DFT results

At the DFT-r2SCAN level, vacancy-mediated Ca diffusion in titanium(IV) carbide (Fm-3m, #225) (on the Ti sublattice, in a pair with one Ti vacancy) shows a QTAIM (Bader) net atomic charge of Ca at the saddle point of 1.25 e, a transition-state calcium magnetic moment of 0 μB, a saddle-point relaxation volume of 11.8 Å3, a nearest calcium-carbon distance at the transition state of 2.32 Å and a nearest calcium-titanium distance at the transition state of 2.99 Å.
At the r²SCAN+rVV10 level, free-standing monolayer 1H-MoS2 with one Nb_Mo substitutional defect and one adsorbed Ca atom (at its landing site) shows a QB(Ca) of 1.54 e, a minimum Ca–S separation of 2.62 Å and a minimum Ca–Nb separation of 3.37 Å.